{"formula": "ordered Hg₀.₄Zn₀.₃Cd₀.₃S₀.₆Te₀.₄", "sg": "Cm, #8", "xc": "HSE", "remark": "doubtful: it includes the strain energy of another functional's geometry", "mixing energy relative to Hg₂Cd₃S₃Te₂ and Hg₂Zn₃S₃Te₂ in the R3m structure [meV atom⁻¹]": 1.647}